Compound	Space group	System	Theory	Remark	Result
baddeleyite (ZrO$_{2}$)	-	La$_\text{Zr}$–H$_\text{i}$ pair, in its lowest form at each charge	HSE06	it may have changed its form; not checked against measurements	change in formation energy at -2% biaxial strain in the (001) plane (charge -2, Fermi level at the valence band top) 419 meV
monoclinic HfO$_{2}$	P2$_{1}$/c	Sr$_\text{Hf}$–H$_\text{i}$ pair, in its lowest form at each charge	HSE06	the pair may not be bound; it may have changed its form; not checked against measurements	change in formation energy at -2% biaxial strain in the (001) plane (charge -3, Fermi level at the valence band top) 493 meV